Calculated properties

According to TASK on r²SCAN geometries, oxygen-doped 4H-SiC (P6_3mc) containing 1.3×10²¹ cm⁻³ of substitutional O_Si (2.78% of that sublattice) (periodic array of neutral dopants, site beside 4 C (hexagonal), at the undoped r2SCAN lattice, site symmetry m, no spin-orbit coupling) (remark: not checked against measurements; another form is close in energy, and other methods may prefer it; other states lie between the host-like edges) has a calculated bandgap shift upon doping, measured between the host-like band edges of 0.102 eV.
At the r²SCAN on r²SCAN+rVV10 geometries level, hexagonal 2H-WSe2 (P63/mmc) with W sites 4.17% occupied by Hf (6.7×10²⁰ dopants/cm³) (bulk layered crystal, periodic array of neutral dopants, at the undoped r2SCAN+rVV10 lattice, no spin-orbit coupling) (remark: the same calculation in HSE06 missed its lab check) shows a calculated bandgap shift upon doping, measured between the host-like band edges of -0.079 eV.
At the HSE06 on r²SCAN geometries level, InN (P63mc) with Ge on 6.25% of the In sites (2.0×10²¹ cm⁻³) (periodic array of neutral dopants, at the undoped r2SCAN lattice, no spin-orbit coupling) (remark: this method missed its lab check) shows a calculated bandgap shift upon doping, measured between the host-like band edges of -0.294 eV.
At the HSE06 on r²SCAN geometries level, AlSb:Te (F-43m, N_Te = 5.4×10²⁰ cm⁻³, 3.12% of Sb sites) (periodic array of neutral dopants, at the undoped r2SCAN+rVV10 lattice, no spin-orbit coupling) (remark: this method missed its lab check) shows a calculated bandgap shift upon doping, measured between the host-like band edges of -0.008 eV.
At the DFT (r2SCAN) level, InAs:Ti (F-43m, N_Ti = 5.6×10²⁰ cm⁻³, 3.12% of In sites) (periodic array of neutral dopants, at the undoped r2SCAN+rVV10 lattice, site symmetry -42m, no spin-orbit coupling) (remark: not checked against measurements; another form is close in energy, and other methods may prefer it) shows a calculated bandgap shift upon doping, measured between the host-like band edges of 0.196 eV.
According to TASK on r²SCAN geometries, BAs:O (F-43m, N_O = 5.7×10²⁰ cm⁻³, 1.56% of As sites) (periodic array of neutral dopants, at the undoped r2SCAN lattice, site symmetry mm2, no spin-orbit coupling) (remark: not checked against measurements; another form is close in energy, and other methods may prefer it; other states lie between the host-like edges) has a calculated bandgap shift upon doping, measured between the host-like band edges of 0.059 eV.
At the DFT (r2SCAN) level, Se-substituted SnO2 (P42/mnm, O-site dopant fraction x = 3.12%, N_Se = 1.7×10²¹ cm⁻³) (periodic array of neutral dopants, at the undoped r2SCAN lattice, site symmetry m, no spin-orbit coupling) (remark: the same calculation in HSE06 missed its lab check; another form is close in energy, and other methods may prefer it; other states lie between the host-like edges) shows a calculated bandgap shift upon doping, measured between the host-like band edges of 0.331 eV.